Simulation summary

Q: What does DFT (r2SCAN) give for the Zn_Ta defect (6-fold site) in tantalum boride (Ta3B2) (P4/mbm) (site fraction 1/18)?
A: The DOS near E_F (about ±0.4 eV) is 0.307 states/eV per atom.

Task: estimate the DFT (r2SCAN) result for intermetallic TiVRhGa(110) (F-43m) (8.6 Å thick film).
Answer: work function φ 4.42 eV

Task: estimate the DFT (PBEsol) result for Zn2InAl2 (I4/mmm).
Answer: DOS near E_F (about ±0.2 eV) 0.264 states/eV per atom

Q: What does PBEsol+DMFT give for intermetallic Ta2WMo(110) (P4/mmm) (4.5 Å thick film)?
A: The maximum dynamically screened moment of a d shell in the paramagnetic state is 0.183 μ_B, the largest instantaneous d-shell magnetic moment is 1.784 μ_B and the quasiparticle mass enhancement factor m*/m_b is 1.052.

Task: estimate the HSE12 result for Y5CS5 (C2/m).
Answer: calculated electronic band gap 0.00 eV

Q: What does DFT (PBEsol) give for intermetallic Mn2FeSn(110) (F-43m) (6.3 Å thick film)?
A: The work function φ is 4.43 eV.

Q: What does DFT (PBEsol) give for the Al_In^0 defect (site 2 of 4) in indium aluminum antimonide (In7AlSb8) (Amm2) (32-atom supercell, referenced to the pure elements)?
A: The formation energy E_f is -0.08 eV.

Q: What does rev-vdW-DF2 give for a sheet of FeCoPBr (Pmm2) (2 layers)?
A: The DOS near E_F (about ±0.2 eV) is 0.695 states/eV per atom.